monoclinic TiSiO4 [P2/c], (001) face, 4.5 Å film by rigid-ion Morse (force field) (remark: doubtful) => surface energy 1.37 J/m²
tetragonal cobalt nickel silicide CoNiSi4 [P4/nmm], (100) face, 7.6 Å film by PBE => surface energy 1.45 J/m²
orthorhombic Ti-Mo compound TiMo [Cmmm], (010) face, 4.7 Å film by SevenNet-0 (machine-learned potential) => surface energy 2.35 J/m²
rhombohedral magnesium zinc oxide MgZn3O4 [R3m], (11-20) face, 6.5 Å film by rigid-ion Morse (force field) => surface energy 1.28 J/m²